First-principles data

r2SCAN predicts that tetragonal Cu1 Ni2 Ta1 in I-4m2, No. 119 has a density of states within about 0.2 eV of the Fermi level of 0.923 states/eV per atom, a mean Fermi velocity of 1.981 10⁵ m/s, a Drude plasma energy (mean over directions) of 3.902 eV, a Drude plasma energy (in the basal plane) of 4.588 eV, a resistivity times mean free path, ρλ (mean over directions) of 9.755 10⁻¹⁶ Ω m² and a resistivity times mean free path, ρλ (in the basal plane) of 7.225 10⁻¹⁶ Ω m².
r2SCAN gives tetragonal Hf3 Ta1 V2 in P4mm, No. 99 a density of 12.20 g/cm³, a mean distance to the nearest neighbour of 2.813 Å, a mean distance from Ta to its 14 nearest neighbours of 3.203 Å and a mean distance from Hf to its 14 nearest neighbours of 3.164 Å.